Calculated properties

Si(001)-(2×1) with SB steps lacking rebonded edge atoms and H passivation away from the reaction site, reaction Si2H6(g) → Si2H5* + H* (dissociative adsorption) at two neighbouring atoms of a step's edge (bare Si and bare Si), in-plane supercell area 4.73 nm²
functional: transition-state theory on rev-vdW-DF2//r2SCAN+rVV10
remark: r2SCAN+rVV10 missed its lab check on barriers; a spin crossing wasn't calculated; its electronic state is in doubt
log10 of the reaction rate per free site in s⁻¹ from the gas at 1 Torr and 400 °C: 4.1
log10 of the reaction rate per free site in s⁻¹ from the gas at 1 Torr and 600 °C: 3.7
log10 of the reaction rate per free site in s⁻¹ from the gas at 1 Torr and 800 °C: 3.5
log10 of the reaction rate per free site in s⁻¹ from the gas at 1 Torr and 1000 °C: 3.3

silanol-terminated SiO2(101) in the α-cristobalite structure, αOH = 4.9 OH/nm² (single silanols only), reaction O-AlMe(OiPr)* + H → O-Al(OiPr)(CH2)* + H2 (hydrogen abstraction by a radical; following O-H* + AlMe2(OiPr) → O-AlMe(OiPr)* + CH4; the grafted Al is bonded to one O and one OH of the surface), in-plane supercell area 1.63 nm²
functional: transition-state theory on HSE06-D3(BJ)//r2SCAN+rVV10
remark: not checked against measurements
log10 of the reaction rate per free site in s⁻¹ from the gas at 1 Torr and 100 °C: 2.2
log10 of the reaction rate per free site in s⁻¹ from the gas at 1 Torr and 200 °C: 2.7
log10 of the reaction rate per free site in s⁻¹ from the gas at 1 Torr and 300 °C: 3.0
log10 of the reaction rate per free site in s⁻¹ from the gas at 1 Torr and 400 °C: 3.3

H-Ge(111) surface with each top Ge atom singly terminated, etch step (*Ge)SiH2F + H2O(g) → *GeH + SiH2F(OH)(g) (H2O breaking the last Si-Ge back bond), A_cell = 1.25 nm²
functional: transition-state theory on HSE06-D3(BJ)//r2SCAN+rVV10 with a CCSD(T) cluster correction
remark: r2SCAN+rVV10 missed its lab check on barriers
log10 of the reaction rate per free site in s⁻¹ from the gas phase at 1 Torr and 25 °C: -15.0
log10 of the reaction rate per free site in s⁻¹ from the gas phase at 1 Torr and 250 °C: -8.0
log10 of the reaction rate per free site in s⁻¹ from the gas phase at 1 Torr and 600 °C: -4.2
log10 of the elementary-step rate constant in s⁻¹ from the adsorbed state at T = 25 °C: -7.0
log10 of the elementary-step rate constant in s⁻¹ from the adsorbed state at T = 250 °C: 1.1

H/Si(001)-(2×1), H-covered everywhere but the reaction site, reaction SiCl4(g) → SiCl3* + Cl* (dissociative adsorption; SiCl3 goes to the Ge atom and Cl to the Si atom) at the two atoms of one dimer (bare Si and bare Ge), in-plane supercell area 2.36 nm²
functional: transition-state theory on rev-vdW-DF2//r2SCAN+rVV10
remark: r2SCAN+rVV10 missed its lab check on barriers
log10 of the reaction rate per free site in s⁻¹ from the gas at 1 Torr and 400 °C: 1.0
log10 of the reaction rate per free site in s⁻¹ from the gas at 1 Torr and 600 °C: 1.2
log10 of the reaction rate per free site in s⁻¹ from the gas at 1 Torr and 800 °C: 1.4
log10 of the reaction rate per free site in s⁻¹ from the gas at 1 Torr and 1000 °C: 1.5
log10 k_ads→TS (k in s⁻¹) at 400 °C: 9.1
log10 k_ads→TS (k in s⁻¹) at 600 °C: 9.8

H-covered (000-1) surface of the 4H polytype of SiC, with bilayer steps, reaction SiH2Cl2(g) + H* → SiH2Cl* + HCl(g) (exchange with a surface group; the two bonds swap partners) at a surface Si atom at a step's edge, in-plane supercell area 2.62 nm²
functional: transition-state theory on rev-vdW-DF2//r2SCAN+rVV10
remark: not checked against measurements; a higher saddle may lie on the way
log10 of the reaction rate per free site in s⁻¹ from the gas at 1 Torr and 1100 °C: -4.7
log10 of the reaction rate per free site in s⁻¹ from the gas at 1 Torr and 1350 °C: -3.5
log10 of the reaction rate per free site in s⁻¹ from the gas at 1 Torr and 1600 °C: -2.6

F-terminated rutile TiO2(110) with terminal and bridging fluorine densities of 5.2 and 5.2 nm⁻², respectively, etch step *TiF2 + HF(g) → *TiF2-F + H (on 1 O) (HF splitting its H-F bond), site with one Ti having initial d(Ti–O) = 1.86, 1.90, 1.90, 2.02 Å and d(Ti–F) = 1.97, 1.97 Å, cell area 1.15 nm²
functional: transition-state theory on RPBE//r2SCAN+rVV10
remark: not checked against measurements; sensitive to the slab's thickness; the surface is metastable, as it has a lower form
log10 of the reaction rate per free site (s⁻¹) from the gas at 1 Torr and 25 °C: -25.2
log10 of the reaction rate per free site (s⁻¹) from the gas at 1 Torr and 250 °C: -13.5
log10 of the reaction rate per free site (s⁻¹) from the gas at 1 Torr and 600 °C: -7.3

β-Si3N4(0001) with 6.0 Cl and 6.0 NH per nm², etch step (*N)2(*NH)SiCl + HF(g) → (*N)2(*NH)SiF + HCl(g) (HF replacing Cl), 1.50 nm² cell
functional: transition-state theory on HSE06-D3(BJ)//r2SCAN+rVV10 with a ωB97M-V cluster correction
remark: r2SCAN+rVV10 missed its lab check on barriers
log10 of the reaction rate per free site in s⁻¹ from the gas phase at 1 Torr and 25 °C: -25.1
log10 of the reaction rate per free site in s⁻¹ from the gas phase at 1 Torr and 250 °C: -13.2
log10 of the reaction rate per free site in s⁻¹ from the gas phase at 1 Torr and 600 °C: -6.8
log10 of the elementary-step rate constant in s⁻¹ from the adsorbed state at T = 25 °C: -18.5

bare α-Al2O3(0001) slab, etch step *Al + *OH + HBr(g) → *Al-Br + H2O(g) (HBr turning OH into H2O; once the site has reacted with 1 HBr), A_cell = 1.37 nm²
functional: transition-state theory on HSE06-D3(BJ)//r2SCAN+rVV10
remark: not checked against measurements; the barrier may be largely the molecule's release from another site; the products lie above the transition state
log10 of the reaction rate per free site in s⁻¹ from the gas phase at 1 Torr and 600 °C: 3.8
log10 of the elementary-step rate constant in s⁻¹ from the adsorbed state at T = 25 °C: 0.6
log10 of the elementary-step rate constant in s⁻¹ from the adsorbed state at T = 250 °C: 5.8
log10 of the elementary-step rate constant in s⁻¹ from the adsorbed state at T = 600 °C: 8.5